Simulation summary

Formula  Symmetry  System  Theory  Remark  Result  measured
AlIn₃As₄  P4̄3m, #215  Te_As defect, substituted fraction x = 1/16  r2SCAN  -  calculated maximum gap around the Fermi energy 0.603 eV; calculated energy gap between occupied and unoccupied states 0.000 eV  -
Ga₆AlAsSb₆  Imm2, #44  Te_Sb defect (site 3 of 3), substituted fraction x = 1/12  TASK  -  calculated maximum gap around the Fermi energy 0.703 eV; calculated energy gap between occupied and unoccupied states 0.000 eV  -
strontium gallate (SrGa₂O₄)  Ama2, #40  F_O defect (site 1 of 3), substituted fraction x = 1/24  r²SCAN+D3(BJ)-ATM  -  calculated maximum gap around the Fermi energy 3.294 eV; calculated energy gap between occupied and unoccupied states 0.000 eV  undoped SrGa2O4 (phase not stated): optical gap = 4.7 eV (optical absorption)
Cs₂BeO₂  C2/m, #12  neutral Hᵢ defect, calculated in a cell of 30 atoms  DD-r²SCANH  doubtful: the moment doesn't fit the electron count, so bands are partly filled on this k-mesh  calculated maximum gap around the Fermi energy 3.855 eV; calculated energy gap between occupied and unoccupied states 0.000 eV; cell spin magnetic moment 0.750 Bohr magnetons; highest spin magnetic moment among all atomic sites 0.044 Bohr magnetons  -
ZnWO4  P2/c  Br substituting for O (3-fold site), 1 in 16  HSE06  -  calculated maximum gap around the Fermi energy 2.507 eV; calculated energy gap between occupied and unoccupied states 1.471 eV; cell spin magnetic moment 1 Bohr magnetons; highest spin magnetic moment among all atomic sites 0.439 Bohr magnetons  -
MgCdZn2O4  I-4  neutral Zn-on-Cd antisite, 32-atom cell  HSE06  -  calculated maximum gap around the Fermi energy 2.552 eV; calculated energy gap between occupied and unoccupied states 2.552 eV  -
C6NH6Br3  P21/m  -  LDA  -  calculated maximum gap around the Fermi energy 3.414 eV; calculated energy gap between occupied and unoccupied states 3.414 eV  -
Cs3MnO3  P1  Sr substituting for Cs (5-fold site), 1 in 12  HSE06  -  calculated maximum gap around the Fermi energy 1.928 eV; calculated energy gap between occupied and unoccupied states 0.630 eV; cell spin magnetic moment 1 Bohr magnetons; highest spin magnetic moment among all atomic sites 3.350 Bohr magnetons  -
Al₄As₃Sb  Cm, #8  -  AM05  -  calculated maximum gap around the Fermi energy 1.091 eV; calculated energy gap between occupied and unoccupied states 1.091 eV  -
Mg2Pb4S3Se3  P1  Sb substituting for S (site 2 of 3), 1 in 6  HSE06  -  calculated maximum gap around the Fermi energy 0.585 eV; calculated energy gap between occupied and unoccupied states 0.000 eV  -
calcium selenite (CaSeO₃)  P2₁/c, #14  P_O defect (site 2 of 3), substituted fraction x = 1/24  DSH  doubtful  calculated maximum gap around the Fermi energy 3.643 eV  -
CsNaMg₂Sb₂  P4mm, #99  neutral V_Sb defect (site 2 of 2), calculated in a cell of 24 atoms  HSE06  -  calculated maximum gap around the Fermi energy 0.652 eV; calculated energy gap between occupied and unoccupied states 0.000 eV  -